(001)-oriented ordered W0.6Mo0.4 surface (C2/m), d_slab = 14.9 Å
functional: PET-OMat-S (machine-learned potential)
surface formation energy: 3.20 J/m2